Calculated properties

GaNiTa [P-62m] by DFT-PBEsol -> atomic volume 13.9 Å^3/atom